1. HfZrSn2As2 in P4mm: GGA-PBEsol resistivity at 300 K 30 μΩ cm
2. InZnAg2 in I-4m2, No. 119: GGA-PBEsol resistivity at 300 K 10 μΩ cm
3. V2NbHfN4 in P3m1, No. 156: GGA-PBEsol resistivity at 300 K 28 μΩ cm
4. MgZrPdGa in F-43m: GGA-PBEsol (remark: doubtful: two programs disagree under PBEsol) resistivity at 300 K 31 μΩ cm
5. Ta2GeC in P6_3/mmc, No. 194: GGA-PBEsol resistivity at 300 K 16 μΩ cm
6. NbHf2TiC4 in Pmm2, No. 25: GGA-PBEsol resistivity at 300 K 18 μΩ cm
7. Ir2RuW in P4/mmm, No. 123, constrained to the WRuNi2 lattice: GGA-PBEsol resistivity at 300 K 6 μΩ cm
8. AlZr2Mg in P4/mmm, No. 123: GGA-PBEsol resistivity at 300 K 28 μΩ cm